We ran r2SCAN meta-GGA on La4Zn2Ga [R-3m] and found that its formation energy per atom is -0.31 eV/atom.